DFT results

* Li3(NH3)12AsSe4 [I-43m]: r2SCAN+rVV10 occupation n_1s per H atom 0.5, centroid of the occupied H 1s PDOS (E$_{VBM}$ = 0) -7.22 eV, occupation n_4p per Se atom 4.7, centroid of the occupied Se 4p PDOS (E$_{VBM}$ = 0) -0.87 eV
* VAu$_4$ [#87]: r²SCAN occupation n_3d per V atom 3.8, centroid of the occupied V 3d PDOS (E$_F$ = 0) -1.50 eV, occupation n_5d per Au atom 9.7, centroid of the occupied Au 5d PDOS (E$_F$ = 0) -4.73 eV
* Cs2BaInBr5 [Cmc21]: r2SCAN+rVV10 occupation n_5p per Cs atom 6.0, centroid of the occupied Cs 5p PDOS (E$_{VBM}$ = 0) -8.18 eV, occupation n_5p per Ba atom 6.0, centroid of the occupied Ba 5p PDOS (E$_{VBM}$ = 0) -12.62 eV, occupation n_5s per In atom 1.9, centroid of the occupied In 5s PDOS (E$_{VBM}$ = 0) -2.84 eV
* HfCuSiP [#129]: r²SCAN occupation n_5d per Hf atom 3.3, centroid of the occupied Hf 5d PDOS (E$_F$ = 0) -3.59 eV, occupation n_3d per Cu atom 9.7, centroid of the occupied Cu 3d PDOS (E$_F$ = 0) -4.10 eV, occupation n_3p per Si atom 2.8, centroid of the occupied Si 3p PDOS (E$_F$ = 0) -4.19 eV
* AcB2O4Br [P-1]: r²SCAN occupation n_6d per Ac atom 1.1, centroid of the occupied Ac 6d PDOS (E$_{VBM}$ = 0) -3.16 eV, occupation n_5f per Ac atom 0.4, centroid of the occupied Ac 5f PDOS (E$_{VBM}$ = 0) -2.72 eV, occupation n_2p per B atom 1.1, centroid of the occupied B 2p PDOS (E$_{VBM}$ = 0) -6.06 eV
* Ca$_2$FeO$_4$ [#139]: r2SCAN+U occupation n_3d per Fe atom 5.6, centroid of the occupied Fe 3d PDOS (E$_F$ = 0) -6.45 eV, occupation n_2p per O atom 5.2, centroid of the occupied O 2p PDOS (E$_F$ = 0) -3.06 eV
* Pd$_4$PtAg$_5$ [#2]: r²SCAN occupation n_4d per Pd atom 9.5, centroid of the occupied Pd 4d PDOS (E$_F$ = 0) -2.06 eV, occupation n_5d per Pt atom 9.1, centroid of the occupied Pt 5d PDOS (E$_F$ = 0) -2.45 eV, occupation n_4d per Ag atom 9.8, centroid of the occupied Ag 4d PDOS (E$_F$ = 0) -4.34 eV
* Ca$_2$LaAg$_2$Sn$_2$ [#166]: r²SCAN occupation n_5s per Sn atom 1.5, centroid of the occupied Sn 5s PDOS (E$_F$ = 0) -7.81 eV, occupation n_5p per Sn atom 3.8, centroid of the occupied Sn 5p PDOS (E$_F$ = 0) -2.22 eV